First-principles data

compound, symmetry, theory, remark, result
PaCs₅Se₅, C2, r2SCAN+rVV10, -, formation energy per atom -1.47 eV atom⁻¹
CoNb₃B₇, Cmcm, r2SCAN, -, avg. Bader vol. (Nb) 11.8 Å^3; avg. Bader vol. (Co) 8.8 Å^3; avg. Bader vol. (B) 7.9 Å^3
Nd2SiO4Se, Pbcm, HSE06, 4f levels left out, calculated minimum direct band gap 3.67 eV
SnTa₂B, P6₃/mmc, r2SCAN, -, position of the reflectivity dip 520 nm; reflectance R(λ_dip) 40 %
Cu₂Ti₄N, Fd-3m, r2SCAN, -, mean Bader charge on titanium atoms 1.21 e; mean Bader charge on copper atoms -1.46 e; mean Bader charge on nitrogen atoms -1.91 e
K₅Rb₇O₆, Amm2, HSE06, -, calculated band gap E_g 1.81 eV
Ga₁₂MnY₃, P4/mmm, r2SCAN, -, atomic volume 18.3 A^3/atom
InMgSc₂C, P4/mmm, r2SCAN, -, nearest-neighbour Mg–C distance 2.23 angstrom; nearest-neighbour Sc–C distance 2.27 angstrom; nearest-neighbour Sc–In distance 3.18 angstrom
C3H4ON2S, P-1, r2SCAN+rVV10, -, bulk modulus B 16 GPa
Cu₇PSe₆, Pna2₁, r2SCAN shifted to the HSE06 gap, -, static index of refraction (electronic only) 3.23; optical permittivity ε_opt 10.4; real part of the complex refractive index at 589 nm 3.62; Δn(λ → ∞) 0.042; birefringence at 589 nm 0.029; direct-transition absorption onset at α = 1 × 10⁴ cm⁻¹ 0.78 eV
CuNa₂Cl₄, C2/m, r2SCAN, -, magnetic moment per atom 0.00 μB/atom
Bi₄Pt₄Hf₃, I-42m, r2SCAN, -, energy separation ΔE to the next valence band 0.04 eV
tetragonal Ruddlesden–Popper Mn₂Ca₃O₇, -, r2SCAN, -, average spin moment per Mn atom including induced moments 2.93 μ_B
Ni₉Ti₂Sc, P4/mmm, r2SCAN, -, elastic shear modulus 92.4 GPa; Young's modulus of elasticity 239 GPa; Poisson ratio 0.29; volumetric mass density 7.92 g/cm³; K 194 GPa; universal anisotropy factor A_U 0.71
ZnBaCs₂F₆, Fm-3m, r2SCAN, -, nearest-neighbour Zn–F distance 2.05 angstrom; nearest-neighbour Ba–F distance 2.54 angstrom; nearest-neighbour Cs–F distance 3.25 angstrom
ordered TiPdSn₀.₅Ge₀.₅, Pm, r2SCAN, -, formation energy per atom -0.64 eV atom⁻¹